Calculated properties

According to r2SCAN+U, W2O2(PO4)(P2O7) (P21/c) has a formation energy of -2.30 eV/atom. According to r2SCAN+rVV10, Y6MnTe2 (P-62m) has a formation energy of -0.73 eV/atom. According to r2SCAN+rVV10, Li3CeCl7 (Cm) has a formation energy of -2.15 eV/atom. According to DFT (r2SCAN), BaSrCa4 (F-43m, #216) has a formation energy of -0.01 eV/atom. According to DFT (r2SCAN), TiV5Mn6 (Cmmm, #65) has a formation energy of -0.20 eV/atom. According to DFT (r2SCAN), Nb2MoZn (P4/mmm, #123) has a formation energy of -0.09 eV/atom. At the r2SCAN+rVV10 level, Rb2PaUSe6 (Fm-3m, #225) shows a formation energy of -1.50 eV/atom. At the DFT (r2SCAN) level, Ac2OS2 (P2_1/c, #14) shows a formation energy of -2.99 eV/atom. At the DFT (r2SCAN) level, IrAu4Zn5 (P4/mmm, #123) shows a formation energy of -0.23 eV/atom. At the r2SCAN+rVV10 level, PbCdSnCl6 (P4_2nm, #102) shows a formation energy of -1.30 eV/atom. According to DFT (r2SCAN), Na2RaPb4 (I4/mmm) has a formation energy of -0.37 eV/atom. At the DFT (r2SCAN) level, La5Mg2In (I4/mmm, #139) shows a formation energy of -0.18 eV/atom. At the DFT (r2SCAN) level, Mg2Pt6B (Fm-3m) shows a formation energy of -0.70 eV/atom. At the DFT (r2SCAN) level, titanium (Ti) (Ibam, #72) shows a formation energy of 0.01 eV/atom. According to DFT (r2SCAN), Zr2Cr4Si3C3 (C2/c, #15) has a formation energy of -0.43 eV/atom. At the DFT (r2SCAN) level, NaLi2AgS2 (Ibam, #72) shows a formation energy of -1.12 eV/atom. At the DFT (r2SCAN) level, Hf6Al6N (Fd-3m, #227) shows a formation energy of -0.70 eV/atom. At the r2SCAN+U level, Sr6AlMo3O14 (C2, #5) shows a formation energy of -2.85 eV/atom. At the r2SCAN+rVV10 level, SrSe2 (Pnma, #62) shows a formation energy of -1.52 eV/atom. At the DFT (r2SCAN) level, SrSc(PO4)2 (C2/m, #12) shows a formation energy of -2.86 eV/atom. According to DFT (r2SCAN), Sc4SeS3 (P63/mmc) has a formation energy of -2.06 eV/atom. At the DFT (r2SCAN) level, MnAu (P4/mmm, #123) shows a formation energy of -0.34 eV/atom. At the r2SCAN+U+rVV10 level, Fr2VCl6 (I4/mmm, #139) shows a formation energy of -1.80 eV/atom. At the DFT (r2SCAN) level, Mg2CoIr5B2 (P4/mbm, #127) shows a formation energy of -0.43 eV/atom.